compound  space group  case  theory  remark  result
Nb3CoNi2Si3  P3m1, No. 156  (0001) biaxial strain, ε = +1%  WC  doubtful: the average over energy may be far from the value at the Fermi level itself, and can even change the other way  electronic DOS in a window of about ±0.2 eV centered on the Fermi energy 0.515 states/eV per atom
LaMnNP  P4/nmm, No. 129  (001) biaxial strain, ε = +3%  PBEsol+SOC  -  electronic DOS in a window of about ±0.2 eV centered on the Fermi energy 0.524 states/eV per atom; maximum atom-resolved spin moment 0.533 μ_B; max. abs. orbital moment on a single atom 0.000 μ_B
In6Rh2Pt  P-3m1, No. 164  -  hybrid DFT (HSE06)  -  electronic DOS in a window of about ±0.2 eV centered on the Fermi energy 0.394 states/eV per atom
Pt2Cu2Mn  R-3m, No. 166  -  HISS  not the ground state  electronic DOS in a window of about ±0.2 eV centered on the Fermi energy 0.454 states/eV per atom; spin polarisation in the vicinity of the Fermi level -25.82 %; maximum atom-resolved spin moment 4.305 μ_B
AlNbRu2Co2  Imm2, No. 44  -  OFR2  -  electronic DOS in a window of about ±0.2 eV centered on the Fermi energy 0.991 states/eV per atom
Pt2Si3  P63/mmc  +3% biaxial strain in the (10-10) plane  LAK  -  electronic DOS in a window of about ±0.2 eV centered on the Fermi energy 0.270 states/eV per atom
Mg4Ag3Ge  R-3m, No. 166  -  rMS-RPBEl  -  electronic DOS in a window of about ±0.2 eV centered on the Fermi energy 0.291 states/eV per atom
NbRu  P4/nmm  -  DFT (LDA)  -  electronic DOS in a window of about ±0.2 eV centered on the Fermi energy 1.042 states/eV per atom
Mn2CrSiS6  R3  -  DFT (r2SCAN)  -  electronic DOS in a window of about ±0.2 eV centered on the Fermi energy 0.299 states/eV per atom; spin polarisation in the vicinity of the Fermi level 92.91 %; maximum atom-resolved spin moment 4.199 μ_B
Co2S  Cmcm, No. 63  at 2 gigapascals  vdW-DF  -  electronic DOS in a window of about ±0.2 eV centered on the Fermi energy 0.936 states/eV per atom
SrCuSe2  Cmcm, No. 63  with the lattice vectors of SrCuS2  DFT (r2SCAN)  -  electronic DOS in a window of about ±0.2 eV centered on the Fermi energy 0.128 states/eV per atom
IrSn2  Fm-3m  +1.5% biaxial strain in the (110) plane  DFT (LDA)  -  electronic DOS in a window of about ±0.2 eV centered on the Fermi energy 0.431 states/eV per atom; ⟨vF⟩ 7.357 10⁵ m/s; strain energy per atom 4.295 meV/atom; half-trace of the in-plane stress tensor (compression negative) 2.230 GPa
Fe6PbSi  R-3m, No. 166  -  WC  -  electronic DOS in a window of about ±0.2 eV centered on the Fermi energy 0.822 states/eV per atom; spin polarisation in the vicinity of the Fermi level -13.26 %; maximum atom-resolved spin moment 2.443 μ_B
SrPtCuGa2  P4/nmm, No. 129  (001) biaxial strain, ε = +1%  DFT (PBEsol)  doubtful  electronic DOS in a window of about ±0.2 eV centered on the Fermi energy 0.508 states/eV per atom
Nb6MoRu  I4/mmm, No. 139  strained +2.4% in shear between [110] and [001]  DFT (r2SCAN)  -  electronic DOS in a window of about ±0.2 eV centered on the Fermi energy 0.622 states/eV per atom; strain energy per atom 1.850 meV/atom; shear stress σs 1.607 GPa
WNi4  I4/m, No. 87  (110) biaxial strain, ε = +3%  DFT (PBEsol)  -  electronic DOS in a window of about ±0.2 eV centered on the Fermi energy 0.966 states/eV per atom; strain energy per atom 21.73 meV/atom; half-trace of the in-plane stress tensor (compression negative) 9.680 GPa
NiCuAl4  P3m1, No. 156  (10-10) in-plane biaxial strain of -3%, no out-of-plane cell relaxation  DFT (PBEsol)  -  electronic DOS in a window of about ±0.2 eV centered on the Fermi energy 0.322 states/eV per atom; half-trace of the in-plane stress tensor (compression negative) -9.694 GPa
WCo2Zn  P4/mmm, No. 123  -  hybrid DFT (HSE06)  -  electronic DOS in a window of about ±0.2 eV centered on the Fermi energy 0.455 states/eV per atom; ⟨vF⟩ 6.369 10⁵ m/s
IrAl8  I4/mmm, No. 139  (110) biaxial strain, ε = -2.25%  HISS  -  electronic DOS in a window of about ±0.2 eV centered on the Fermi energy 0.332 states/eV per atom; strain energy per atom 12.27 meV/atom; half-trace of the in-plane stress tensor (compression negative) -6.157 GPa
NbNi4Pd2Zn  P-4m2  -  DFT (r2SCAN)  -  electronic DOS in a window of about ±0.2 eV centered on the Fermi energy 0.704 states/eV per atom
Cu3Fe2Co  Pm, No. 6  -  DFT (PBEsol)  -  electronic DOS in a window of about ±0.2 eV centered on the Fermi energy 0.809 states/eV per atom; spin polarisation in the vicinity of the Fermi level -52.35 %; maximum atom-resolved spin moment 2.412 μ_B
Pt3Ni3GeSi2  I-4m2, No. 119  at 6 gigapascals  MS-PBEl  -  electronic DOS in a window of about ±0.2 eV centered on the Fermi energy 0.305 states/eV per atom
Ba2Ga7Sn  P-4m2, No. 115  -  optPBE-vdW  -  electronic DOS in a window of about ±0.2 eV centered on the Fermi energy 0.326 states/eV per atom
WAlO4  Cmmm, No. 65  ε_[010] = -1.5%, uniaxial  r2SCAN+SOC  -  electronic DOS in a window of about ±0.2 eV centered on the Fermi energy 0.166 states/eV per atom